Formula & Symmetry & Theory & ħω_p [eV] & rms electron group velocity at E$_F$ [×10⁵ m/s] & ρ$_0$ × λ [×10⁻¹⁶ Ω m²] & Lowest Drude plasma frequency [eV] & Plasma frequency along the direction where it is highest [eV] & ρλ along the most favorable axis [×10⁻¹⁶ Ω m²] \\
\hline
Ti$_6$AuSb$_2$ & P$\bar{6}$2m & r2SCAN & 2.64 & 2.58 & 18.5 & 1.35 & 4.16 & 7.57 \\
Mg$_2$PtZn$_3$ & R$\bar{3}$m & r2SCAN & 6.12 & 9.66 & 13.1 & 5.40 & 6.45 & 11.7 \\